Computed values

formula; case; theory; remark; molecular adsorption energy (negative if bound) [eV]
Cu2O(100) with 5.6 bridging OH per nm² (a model of copper's native oxide); "MoCl5 adsorbed on a full inhibitor layer of ethanol (bound by EtOH + OH* → C2H5O* + H2O; 5.6 per nm²), 1.43 nm² cell"; HSE06-D3(BJ)//r2SCAN+rVV10; "not checked against measurements; its electronic state is in doubt; the adsorbed precursor is ionized, so this holds only at about one per cell"; -0.80
bare TiN(100); "bis(cyclopentadienyl)ruthenium adsorbed on a full inhibitor layer of bis(dimethylamino)dimethylsilane (bound by SiMe2(NMe2)2 → SiC4H12N* + C2H6N*; 1.1 per nm²), less one molecule per cell,, 1.78 nm² cell"; optB88-vdW//r2SCAN+rVV10; not checked against measurements; -0.88
clean (100) surface of Si0.5Ge0.5 with p(2×2) ordering of buckled dimers; SiCl4 adsorbed, cell footprint 1.22 nm²; HSE06-D3(BJ)//r2SCAN+rVV10; "not checked against measurements; one random arrangement of the alloy"; -0.66
OH-terminated amorphous Ta2O5 (4.7 OH nm⁻²); "tetrakis(dimethylamido)hafnium adsorbed on a full inhibitor layer of (dimethylamino)trimethylsilane (bound by SiMe3(NMe2) + H* → SiC3H9* + C2H7N; 3.9 per nm²), cell footprint 1.27 nm²"; ωB97M-V//r2SCAN+rVV10; "not checked against measurements; one patch of a glass that a learned potential made; the slab has a lower form"; -0.81
amorphous HfO2 with 6.7 OH per nm²; "H2O adsorbed on a full inhibitor layer of trimethoxy(propyl)silane (bound by Si(nPr)(OMe)3 + H* → SiC5H13O2* + CH4O; 2.5 per nm²), 1.19 nm² cell"; HSE06-D3(BJ)//r2SCAN+rVV10; "r2SCAN+rVV10 missed its lab check on layers' densities and losses; one patch of a glass that a learned potential made"; -0.58
clean tungsten (110) surface; "(cyclopentadienyl)tris(dimethylamido)hafnium adsorbed on a full inhibitor layer of isopropanol (bound by iPrOH → C3H7O* + ½ H2; 4.0 per nm²), less one molecule per cell,, cell footprint 1.48 nm²"; rev-vdW-DF2//r2SCAN+rVV10; not checked against measurements; -0.63
OH-terminated amorphous Al2O3 (7.2 OH nm⁻²); "Mo(CO)6 adsorbed on a full inhibitor layer of (dimethylamino)trimethylsilane (bound by SiMe3(NMe2) + H* → SiC3H9* + C2H7N; 2.7 per nm²), cell footprint 1.11 nm²"; ωB97M-V//r2SCAN+rVV10; "not checked against measurements; one patch of a glass that a learned potential made; the slab has a lower form"; -0.67
methylated a-SiO2 (SiOCH model) with 2.8 Si-CH3 and 1.4 OH per nm²; "bis(ethylcyclopentadienyl)ruthenium adsorbed on a full inhibitor layer of butyltrihydroxysilane (bound by Si(nBu)(OH)3 → SiC4H11O3* + H*; 2.8 per nm²), cell footprint 1.45 nm²"; r2SCAN+rVV10; "not checked against measurements; one patch of a glass that a learned potential made; the slab may have a lower form"; -0.79
amorphous Si3N4 surface with 4.3 NH2 nm⁻² and 4.3 NH nm⁻²; "dicarbonyl(cyclopentadienyl)(ethyl)ruthenium adsorbed on a full inhibitor layer of acetylacetone (enol) (bound by Hacac + NH2* → C5H7O2* + NH3; 3.4 per nm²), less one molecule per cell,, cell footprint 1.16 nm²"; ωB97M-V//r2SCAN+rVV10; "not checked against measurements; one patch of a glass that a learned potential made; the slab has a lower form"; -0.93
amorphous Si2N2O with 1.7 NH2, 3.4 OH and 3.4 NH per nm²; AsH3 adsorbed, 1.18 nm² cell; ωB97M-V//r2SCAN+rVV10; "not checked against measurements; one patch of a glass that a learned potential made; the slab has a lower form"; -0.35
OH-terminated amorphous InGaZnO4 (6.9 OH nm⁻²); "MoO2Cl2 adsorbed on a full inhibitor layer of butanethiol (bound by BuSH + OH* → C4H9S* + H2O; 5.2 per nm²), cell footprint 1.16 nm²"; optB88-vdW//r2SCAN+rVV10; "not checked against measurements; one patch of a glass that a learned potential made; the slab has a lower form"; -0.55
bare Ru(0001); "(ethylcyclopentadienyl)(pyrrolyl)ruthenium adsorbed on a full inhibitor layer of (dimethylamino)trimethylsilane (bound by SiMe3(NMe2) → SiC5H14N* + ½ H2; 1.9 per nm²), 1.57 nm² cell"; optB88-vdW//r2SCAN+rVV10; not checked against measurements; -0.83
amorphous MoO3 surface bearing 4.1 OH groups per square nanometer, a model of the native oxide on Mo metal; "tetrakis(dimethylamido)hafnium adsorbed on a full inhibitor layer of (dimethylamino)trimethylsilane (bound by SiMe3(NMe2) + H* → SiC3H9* + C2H7N; 2.7 per nm²), cell footprint 1.46 nm²"; HSE06-D3(BJ)//r2SCAN+rVV10; "not checked against measurements; one patch of a glass that a learned potential made"; -0.88
clean molybdenum (110) surface; "Mo(C6H6)2 adsorbed on a full inhibitor layer of aniline (bound by aniline → C6H6N* + ½ H2; 2.6 per nm²), cell footprint 1.54 nm²"; r2SCAN+rVV10; "not checked against measurements; a structure isn't fully relaxed"; -0.65
clean copper (111) surface; "tetrakis(dimethylamido)hafnium adsorbed on a full inhibitor layer of hexanethiol (bound by HexSH → C6H13S* + ½ H2; 6.1 per nm²), less one molecule per cell,, cell footprint 1.48 nm²"; optB88-vdW//r2SCAN+rVV10; not checked against measurements; -0.82
bare C54-TiSi2(001); "MoCl5 adsorbed on a full inhibitor layer of acetic acid (bound by AcOH → C2H3O2* + H*; 3.2 per nm²), less one molecule per cell,, 1.57 nm² cell"; rev-vdW-DF2//r2SCAN+rVV10; "not checked against measurements; the slab has a lower form"; -3.77
OH-terminated amorphous TiO2 (4.1 OH nm⁻²); tetrakis(tert-butoxo)hafnium adsorbed, cell footprint 1.46 nm²; optB88-vdW//r2SCAN+rVV10; "not checked against measurements; crowded by its periodic images; one patch of a glass that a learned potential made"; -2.66
Ge(100)-(2×1), with one H on each dimer atom; Ge2H6 adsorbed, 1.28 nm² cell; ωB97M-V//r2SCAN+rVV10; not checked against measurements; -0.51
bare Pt(111); trichloro(cyclopentadienyl)hafnium adsorbed, 1.07 nm² cell; rev-vdW-DF2//r2SCAN+rVV10; "this method missed its lab check on desorption; its electronic state is in doubt"; -1.48
clean cobalt (0001) surface; (dimethylamino)trimethylsilane adsorbed, cell footprint 0.84 nm²; RPBE//r2SCAN+rVV10; not checked against measurements; 0.67
H-terminated Si(110) (one H per top-layer Si atom); aniline adsorbed, cell footprint 1.25 nm²; HSE06-D3(BJ)//r2SCAN+rVV10; not checked against measurements; -0.57